DFT results

NF3 adsorbed on bare RuAl(110), coverage 1.00 per nm², intact; r²SCAN+rVV10 (remark: at best metastable, as a reacted form is lower in r2SCAN+rVV10); net Bader charge of the adsorbate -0.30 e; change in work function on adsorption (ΔΦ) 0.16 eV